## barium zirconium borate (BaZr(BO₃)₂) [R3̄]
r2SCAN+rVV10 results
incompressibility: 102 GPa